With PBEsol, we obtain for Ga2AlN3 (Imm2) an ε<sub>s</sub> of 9.7.